Simulation summary

AgTaF6 (space group P42/mcm) by r2SCAN → mass density 5.68 g/cc, decomposition energy (negative if stable) -41 meV/atom, E_coh per atom 4.95 eV per atom
CuHf3O (space group No. 63) by r2SCAN → calculated energy band gap 0.00 eV
Cu3Ga2W2O12 (space group Pn-3) by r²SCAN+U → bulk modulus B_0 223 GPa
Sn7Sr16PoO32 (space group No. 10) by r2SCAN → mass density 5.77 g/cc, decomposition energy (negative if stable) 14 meV/atom, E_coh per atom 5.16 eV per atom